DFT results

With MS2, we obtain for ZrMoN2 [P4/mmm] an E_form of -1.0 eV atom⁻¹. With rev-vdW-DF2, we obtain for GaBNAs [P3m1] an E_form of -0.3 eV atom⁻¹. With r²SCAN+D4, we obtain for Ba4Cu2O3S3 [Cm] an E_form of -1.9 eV atom⁻¹. Calculations on CaMn9Si2 [I41/amd] with DFT (PBE) yield an E_form of -0.1 eV atom⁻¹. Calculations on ReSSe [P-3m1] with MACE-MPA-0 (machine-learned potential) (remark: doubtful: it includes the strain energy of another functional's geometry) yield an E_form of -0.2 eV atom⁻¹. With AM05, we obtain for GaInAsBi [R3m] an E_form of -0.1 eV atom⁻¹. With DFT (PBE), we obtain for ordered Mg0.75Zn0.25O [P4/mmm] (remark: doubtful: it includes the strain energy of another functional's geometry) an E_form of -2.3 eV atom⁻¹. Calculations on BaAl2SnO6 [R32] with rSCAN (remark: doubtful: it includes the strain energy of another functional's geometry) yield an E_form of -2.5 eV atom⁻¹. With DFT (PBEsol), we obtain for SnGeSSe [P3m1] an E_form of -0.3 eV atom⁻¹. Measurements on MgTiO3 (geikielite, rhombohedral, R-3) find a formation enthalpy of -1573 kJ/mol (298 K). With DFT (PBEsol), we obtain for MgTiO3 [Pm-3m] an E_form of -2.6 eV atom⁻¹. Calculations on HgCdTe2 [P-4m2] with PBE+D3(BJ) (remark: doubtful: it includes the strain energy of another functional's geometry) yield an E_form of -0.2 eV atom⁻¹. Calculations on WCoAl2 [P4/mmm] with DFT (PBEsol) yield an E_form of -0.3 eV atom⁻¹. With r²SCAN+D3(BJ)-ATM, we obtain for ordered MoSe1.25Te0.75 [Pm] an E_form of -0.6 eV atom⁻¹. With PET-OMat-S (machine-learned potential), we obtain for Tl2LiSbI6 [Fm-3m] an E_form of -0.7 eV atom⁻¹. Calculations on KScZr2O6 [P4/mmm] with r2SCAN meta-GGA yield an E_form of -3.1 eV atom⁻¹. Calculations on MgCePd [P-62m] with DFT (PBEsol) yield an E_form of -0.5 eV atom⁻¹.